DFT results

C18H10Cl2N2O4 in No. 14 by r²SCAN+D3(BJ) (remark: without LO-TO splitting) -> ω_max(Γ) 3227 cm-1
Sr3SnS in No. 221 by DFT-HSE06 -> calculated direct band gap 0.403 eV
CrRhPd6 in No. 123 by DFT-PBEsol (remark: doubtful) -> D(E) averaged from about 0.4 eV below to about 0.4 eV above E_F 1.468 states/eV per atom, largest atomic spin magnetic moment 2.619 μB
Nd2InGa in No. 123, with the lattice vectors of La2InGa by DFT-r2SCAN (remark: doubtful) -> D(E) averaged from about 0.2 eV below to about 0.2 eV above E_F 3.055 states/eV per atom, average band velocity magnitude at E_F 1.047 10⁵ m/s
Fe3CoNi8 in No. 12 by MACE-MPA-0 (machine-learned potential) -> incompressibility 206 GPa
Na2MgH4 in I4/mmm by AM05 -> min. optical phonon freq. at Γ (imag. as negative) 94.26 cm-1
In4PAs2Sb in No. 82 by PET-OMAD-S (machine-learned potential) -> enthalpy of formation -0.2 eV atom⁻¹
Cs2NbI6 in No. 225, (110) plane strained biaxially by +1.2% by DFT-PBEsol (remark: doubtful: a missing or small moment may come from starting with too little spin, or none) -> D(E) averaged from about 0.2 eV below to about 0.2 eV above E_F 0.997 states/eV per atom
BaHfAs2O8 in No. 12 by DFT (LDA) (remark: doubtful) -> harmonic mean of the directional hole effective masses 3.782 m₀
Pb3CdSe4 in No. 38, under 1 GPa by r²SCAN+rVV10 -> average volume per atom 27 Å3/atom
NbRuCoAl in Pmmm by DFT-PBEsol -> incompressibility 219 GPa
LaMoN3 in No. 11, (001) plane strained biaxially by -2% by DFT-PBEsol -> average volume per atom 16 Å3/atom
B27-TiB by DFT-r2SCAN -> incompressibility 216 GPa
Ti4Te3SeH4I4 in No. 160 by r²SCAN+rVV10 -> average volume per atom 20 Å3/atom
Co2RuAl4 in R3m by DFT-PBEsol -> enthalpy of formation -0.1 eV atom⁻¹
Cs3RbO2 in No. 115 by SCAN+rVV10 -> harmonic mean of the directional hole effective masses 2.404 m₀
Nb5Se4 in No. 87, uniaxial strain ∥ [100]: -1.5% by DFT-r2SCAN -> average volume per atom 19 Å3/atom
Tl2MnSiS4 in No. 121, with the lattice vectors of Tl2MnSiSe4 by MS-B86bl -> magnetization M 0.0 μB/atom
Zr2RuGe2 in No. 127, uniaxial strain ∥ [110]: +0.5% by DFT-PBEsol -> average volume per atom 17 Å3/atom
Sc4Te3Se in Cmmm, +1.2% uniaxial strain along [100] by PET-MAD-S 1.6 (machine-learned potential) -> strain energy 0.738 meV per atom, uniaxial stress (tension positive) 0.825 GPa
Ca3Sc2O7 in No. 139 by MACE-MPA-0 (machine-learned potential) (remark: without LO-TO splitting) -> ω_max(Γ) 620 cm-1
Mg4Te2I3Br in No. 8 by PET-OMat-S+D3(BJ) (machine-learned potential) (remark: without LO-TO splitting) -> ω_max(Γ) 294 cm-1
Co2Ag3Ir3 in No. 38 by DFT-HSE06 -> magnetization M 0.9 μB/atom
GdYIn2Al4 in P4/mmm by DFT-HSE06 -> polycrystalline shear wave velocity 3.042 km/s, Θ_D (elastic) 362.0 K
SnTiS2Se2 in No. 2 by DFT (LDA) -> D(E) averaged from about 0.2 eV below to about 0.2 eV above E_F 0.328 states/eV per atom
WSnS4 in No. 8 by vdW-DF3-opt2 -> D(E) averaged from about 0.2 eV below to about 0.2 eV above E_F 0.332 states/eV per atom
InAl3Sb2As2 in No. 160, (0001) plane strained biaxially by -0.75% by mBEEF -> average volume per atom 27 Å3/atom
PbZn4Se5 in I-4m2 by DFT-PBEsol -> electron band mass 0.40 m₀
Si3GeC2 in No. 36, uniaxial strain ∥ [100]: +1% by MACE-MPA-0 (machine-learned potential) -> strain energy 0.637 meV per atom, uniaxial stress (tension positive) 1.536 GPa
BiF3 in P63/mmc, at 7.5 GPa by DFT-r2SCAN -> median ħω of optical transitions 8.623 eV
RbLaSe2 in No. 166 by PBEsol+D3 -> harmonic mean of the directional hole effective masses 0.584 m₀, modulus of rigidity (Hill average) 20.98 GPa, E_Hill 52.89 GPa, elastic stiffness constant C11 68.00 GPa, elastic stiffness constant C12 20.40 GPa
Ti2Mo5Co in No. 47, uniaxial strain ∥ [100]: +3% by HSEsol -> magnetization M 0.2 μB/atom